PET-MAD-S 1.6+D3(BJ) (machine-learned potential) run on AuGeAs (space group R3m) (remark: without LO-TO splitting) finished: highest phonon wavenumber at q = 0 (without LO–TO splitting) = 316 cm⁻¹
r2SCAN-L run on TiIrRhIn (space group I-4m2) finished: density of states within about 0.2 eV of the Fermi energy = 0.314 states/eV per atom, mean carrier speed at the Fermi energy = 5.999 10⁵ m/s
DFT (PBEsol) run on Ca₂TiSnO₆ (space group Fm-3m) finished: heat of formation = -2.67 eV atom⁻¹
r2SCAN meta-GGA run on Li2Sc2Se3Te (space group C2) finished: cell volume per atom = 28.2 A^3/atom
DFT (PBEsol) run on Ta₂Nb₃TiC₆ (space group P3m1) finished: K0 = 318 GPa
HSE06 hybrid DFT run on V₂In (space group I4/mmm), biaxially strained by -2% in the (001) plane finished: density of states within about 0.2 eV of the Fermi energy = 0.413 states/eV per atom, mean carrier speed at the Fermi energy = 5.712 10⁵ m/s, strain energy Es = 12.67 meV/atom, average in-plane stress (σxx + σyy)/2 (tensile > 0) = -6.623 GPa
optB88-vdW run on CaWO₄ (calcium tungstate) (space group I4₁/a), under uniaxial strain of +2% in the [001] direction, other dimensions fixed finished: strain energy Es = 2.024 meV/atom, uniaxial stress σ (positive in tension) = 2.400 GPa
mBEEF run on SnSi₃CGe₃ (space group Pm) (remark: doubtful: it includes the strain energy of another functional's geometry) finished: heat of formation = 0.34 eV atom⁻¹